In₂S₅ in Cc, neutral interstitial S (Sᵢ), In-rich case, periodic cell with 28 atoms
functional: DFT-PBEsol
formation energy E_f: 1.8 eV

YNi₂Al₃ in P6/mmm, neutral missing Y atom (v(Y)) (18-fold site), 36-atom simulation cell, with respect to the elemental phases
functional: DFT-r2SCAN
formation energy E_f: 4.4 eV

Mg₂CdZn₃S₆ in Cm, neutral missing S atom (v(S)) (next to 1 Cd, 1 Mg and 2 Zn), 48-atom simulation cell, with respect to the elemental phases
functional: DFT-PBEsol
remark: doubtful: it relaxed to a cell whose proportions differ from the given one's by over 8%
formation energy E_f: 3.2 eV

Ba₃Sc₂BiO₉ in P-3m1, neutral C interstitial (Cᵢ), 30-atom simulation cell, with respect to the elemental phases
functional: DFT-HSE06
remark: doubtful: it includes the strain energy of another functional's geometry
formation energy E_f: -4.0 eV

MgPt₄PdSb in P4/mmm, neutral missing Pt atom (v(Pt)), 28-atom simulation cell, with respect to the elemental phases
functional: LAK
remark: doubtful: it includes the strain energy of another functional's geometry
formation energy E_f: 0.9 eV

yttrium selenide fluoride in P4/nmm, neutral missing F atom (v(F)), 24-atom simulation cell, with respect to the elemental phases
functional: DFT-r2SCAN
formation energy E_f: 6.2 eV

hR6-calcium disilicide, neutral H interstitial (Hᵢ), Si-rich case, periodic cell with 24 atoms
functional: SCAN+rVV10
remark: doubtful: it includes the strain energy of another functional's geometry
formation energy E_f: 0.3 eV

TiTaCo₄Pt₂ in Pmm2, neutral missing Co atom (v(Co)) (site 3 of 4), 32-atom simulation cell, with respect to the elemental phases
functional: DFT-PBEsol
formation energy E_f: 2.4 eV

Mg₃ScZr₂ in C2/m, neutral missing Mg atom (v(Mg)) (next to 6 Mg, 4 Sc and 2 Zr), 36-atom simulation cell, with respect to the elemental phases
functional: WC
remark: doubtful: it includes the strain energy of another functional's geometry
formation energy E_f: 1.8 eV

Hf₂TaSe₃Te₃ in Cm, neutral missing Te atom (v(Te)) (next to 2 Hf and 1 Ta), 27-atom simulation cell, with respect to the elemental phases
functional: HSE06+D3(BJ)
remark: doubtful: it includes the strain energy of another functional's geometry
formation energy E_f: 3.2 eV

Mg₄Au₃Ga in P4/mmm, neutral Au antisite on the Ga site (Au(Ga)), 32-atom simulation cell, with respect to the elemental phases
functional: DFT-HSE06
remark: doubtful: it includes the strain energy of another functional's geometry
formation energy E_f: -1.2 eV

Sc5As3 in P63/mcm, neutral As interstitial, 32-atom cell, As-rich
functional: DFT-HSE06
remark: doubtful: it includes the strain energy of another functional's geometry
formation energy E_f: -1.5 eV